r2SCAN predicts that LuCrPoO6 (P-31c) has an average spin moment per Cr atom including induced moments of 2.65 μ_B.
r2SCAN+U predicts that TlCoCrF6 (Cm) has an average spin moment per Co atom including induced moments of 3 μ_B.
r2SCAN predicts that Ca2InRuO6 (P21/c) has an average spin moment per Ru atom including induced moments of 3 μ_B.
r2SCAN+U predicts that FeInVF6 (C2) has an average spin moment per Fe atom including induced moments of 4 μ_B and an average spin moment per V atom including induced moments of 2 μ_B.
r2SCAN+U gives Ag3Fe(AsO4)2 (C2/m) an average spin moment per Fe atom including induced moments of 5 μ_B.
r2SCAN+U+rVV10 gives Cs3V2Cl9 (P63/mmc) an average spin moment per V atom including induced moments of 2 μ_B.
r2SCAN gives Zr4CrZn3 (P4/mmm) an average spin moment per Cr atom including induced moments of 1.57 μ_B.
r2SCAN predicts that VCoNi (Cmcm) has an average spin moment per Co atom including induced moments of 1.11 μ_B.
r2SCAN+U+rVV10 gives Zn-kapellasite (Cu3Zn(OH)6Cl2) an average spin moment per Cu atom including induced moments of 1 μ_B.
r2SCAN gives PtRuO4 (P21/c) an average spin moment per Ru atom including induced moments of 1.63 μ_B.
r2SCAN+U+rVV10 predicts that KNaMnBr4 (P21/m) has an average spin moment per Mn atom including induced moments of 5 μ_B.
r2SCAN predicts that LiAgBaF6 (P312) has an average spin moment per Ag atom including induced moments of 2 μ_B.